Simulation summary

rhombohedral Co3 Ir2 Si10 in R$\bar{3}$m, -2.4% biaxial strain in the (010) plane, other dimensions held by PET-OMat-S (machine-learned potential) → energy relative to the unstrained cell 18.42 meV/atom, mean in-plane stress, positive in tension -9.767 GPa
monoclinic Au1 In3 in C2/m, -2.25% biaxial strain in the (001) plane, other dimensions held by PET-MAD-S 1.6 (machine-learned potential) (remark: doubtful: it relaxed to a cell whose proportions differ from the given one's by over 8%) → energy relative to the unstrained cell 5.958 meV/atom, mean in-plane stress, positive in tension -1.832 GPa
trigonal Ag3 Al3 Cu4 in P3m1, +1.5% biaxial strain in the (0001) plane by PET-MAD-S 1.6 (machine-learned potential) → energy relative to the unstrained cell 3.592 meV/atom, mean in-plane stress, positive in tension 2.507 GPa
tetragonal Ba2 O6 Sn1 Ti1 in P4/mmm, -2.25% biaxial strain in the (110) plane, other dimensions held by DFT (PBEsol) (remark: doubtful) → energy relative to the unstrained cell 18.85 meV/atom
PdNiSi2 in Pmn21, -4.5% uniaxial strain along [010], other dimensions held by DFT (PBE) (remark: doubtful) → energy relative to the unstrained cell 25.63 meV/atom
WZ InP, -1.6% uniaxial strain along [1-100] by DFT (PBE) → energy relative to the unstrained cell 1.771 meV/atom, uniaxial stress, positive in tension -1.322 GPa
Hg2SSe in P3m1, -1% biaxial strain in the (0001) plane by DFT-LDA → energy relative to the unstrained cell 1.728 meV/atom, mean in-plane stress, positive in tension -0.915 GPa
fluorite-type CoSi2 in Fm-3m, -3% biaxial strain in the (001) plane by GFN1-xTB (tight binding) → energy relative to the unstrained cell 10.40 meV/atom, mean in-plane stress, positive in tension -4.111 GPa
tetragonal Ca1 O6 Pb1 Sr1 Ti1 in I$\bar{4}$, -2.25% biaxial strain in the (001) plane, other dimensions held by r2SCAN meta-GGA → energy relative to the unstrained cell 14.46 meV/atom, mean in-plane stress, positive in tension -8.465 GPa
monoclinic Bi2 Sb4 Se1 Te8 in Cm, +4.5% biaxial strain in the (100) plane, other dimensions held by PBE+D3(BJ) → energy relative to the unstrained cell 27.48 meV/atom, mean in-plane stress, positive in tension 2.638 GPa
trigonal N2 Pb1 Si1 in P3m1, +0.5% biaxial strain in the (0001) plane by MACE-MPA-0+D3(BJ) (machine-learned potential) → energy relative to the unstrained cell 0.632 meV/atom, mean in-plane stress, positive in tension 1.261 GPa
hexagonal Hf1 Mo1 N4 W2 in P$\bar{6}$m2, +1% uniaxial strain along [0001] by SevenNet-l3i5 (machine-learned potential) → energy relative to the unstrained cell 1.816 meV/atom, uniaxial stress, positive in tension 5.479 GPa
trigonal ordered Si$_{0.5}$Ge$_{0.5}$ in P3m1, +2% uniaxial strain along [0001] by DFT (PBEsol) → energy relative to the unstrained cell 4.182 meV/atom, uniaxial stress, positive in tension 3.116 GPa
monoclinic ordered In$_{0.75}$Ga$_{0.25}$N in Pm, +1% biaxial strain in the (010) plane by GFN1-xTB (tight binding) → energy relative to the unstrained cell 1.569 meV/atom, mean in-plane stress, positive in tension 1.410 GPa
hexagonal Ag1 Co1 in P$\bar{6}$m2, -3.6% uniaxial strain along [11-20], other dimensions held by EAM (force field) → energy relative to the unstrained cell 14.28 meV/atom, uniaxial stress, positive in tension -9.326 GPa
trigonal Ga2 Ge2 Te5 in P$\bar{3}$m1, +2.4% biaxial strain in the (0001) plane, other dimensions held by rVV10 (remark: doubtful) → energy relative to the unstrained cell 9.375 meV/atom
Hf3ZrO8 in Amm2, +1.6% uniaxial strain along [100], other dimensions held by PET-OMat-S (machine-learned potential) → energy relative to the unstrained cell 3.119 meV/atom, uniaxial stress, positive in tension 5.487 GPa
trigonal ordered Sn$_{0.5}$Si$_{0.125}$Ge$_{0.375}$ in P3m1, +3% biaxial strain in the (0001) plane by PET-MAD-S 1.6 (machine-learned potential) → energy relative to the unstrained cell 16.48 meV/atom, mean in-plane stress, positive in tension 2.977 GPa
monoclinic Al4 Cu3 Li1 O8 in C2, -1% biaxial strain in the (010) plane by rigid-ion Morse (force field) → energy relative to the unstrained cell 1.672 meV/atom, mean in-plane stress, positive in tension -2.802 GPa
trigonal ordered In$_{0.5}$Ga$_{0.5}$N in P3m1, +2% biaxial strain in the (10-10) plane by PET-OMat-S (machine-learned potential) → energy relative to the unstrained cell 9.444 meV/atom, mean in-plane stress, positive in tension 5.297 GPa
kochkarite (PbBi$_4$Te$_7$) in P$\bar{3}$m1, +0.75% biaxial strain in the (0001) plane by PBE+D3(BJ) → energy relative to the unstrained cell 0.697 meV/atom, mean in-plane stress, positive in tension 0.465 GPa
tetragonal Bi1 Na2 O6 Ta1 in P4/mmm, +2% uniaxial strain along [100] by DFT (PBE) → energy relative to the unstrained cell 4.828 meV/atom, uniaxial stress, positive in tension 5.763 GPa
L10 CoPd, +1% biaxial strain in the (001) plane by MACE-MPA-0 (machine-learned potential) → energy relative to the unstrained cell 1.751 meV/atom, mean in-plane stress, positive in tension 2.051 GPa
monoclinic ordered W$_{0.25}$Mo$_{0.75}$SSe in Pm, -3% biaxial strain in the (001) plane, other dimensions held by PET-OMAD-S+D3(BJ) (machine-learned potential) → energy relative to the unstrained cell 29.18 meV/atom, mean in-plane stress, positive in tension -9.432 GPa
ordered Hf$_{0.5}$Zr$_{0.5}$Si$_{0.5}$Ge$_{0.5}$Te$_4$, atomically thin sheet, +2% uniaxial strain along a shortest lattice vector, other dimensions held by SevenNet-l3i5 (machine-learned potential) → energy relative to the unstrained cell 1.680 meV/atom, uniaxial stress, positive in tension 0.722 N/m
tetragonal ordered Ta$_{0.5}$Nb$_{0.5}$Al$_3$ in P4/mmm, +1% biaxial strain in the (001) plane, other dimensions held by MACE-MPA-0 (machine-learned potential) → energy relative to the unstrained cell 3.836 meV/atom, mean in-plane stress, positive in tension 3.896 GPa
Nb2MoVO8 in Pm, -1% uniaxial strain along [100] by MACE-MPA-0 (machine-learned potential) (remark: doubtful: it relaxed to a cell whose proportions differ from the given one's by over 8%) → energy relative to the unstrained cell 0.329 meV/atom, uniaxial stress, positive in tension -0.865 GPa
trigonal C1 Mo1 N1 Ti1 in P3m1, +1% uniaxial strain along [1-100] by CHGNet 0.3.0 (machine-learned potential) → energy relative to the unstrained cell -0.051 meV/atom, uniaxial stress, positive in tension 1.443 GPa
trigonal ordered Ga$_{0.5}$Al$_{0.5}$N in P3m1, +3.6% uniaxial strain along [1-100] by PBE+D3(BJ) → energy relative to the unstrained cell 12.67 meV/atom, uniaxial stress, positive in tension 10.45 GPa
GaAl2B2N5 in R3m, -3.6% uniaxial strain along [0001] by DFT (PBE) → energy relative to the unstrained cell 21.35 meV/atom, uniaxial stress, positive in tension -20.80 GPa
Cd2SeTe in P-4m2, -1.6% biaxial strain in the (001) plane by bond-order (force field) → energy relative to the unstrained cell 2.424 meV/atom, mean in-plane stress, positive in tension -0.839 GPa
tetragonal ordered Sn$_{1.5}$Ge$_{0.5}$C in I$\bar{4}$m2, +2% uniaxial strain along [110] by DFT (PBE) → energy relative to the unstrained cell 2.188 meV/atom, uniaxial stress, positive in tension 1.893 GPa